DFT results

PET-OMAD-S (machine-learned potential) gives a neutral vacancy on the Pd sublattice (VPd) (site 2 of 5) in tetragonal ZrPd14Bi (P4/mmm, tetragonal) (32-atom supercell, referenced to the pure elements) a defect formation enthalpy ΔHf of 1.13 eV.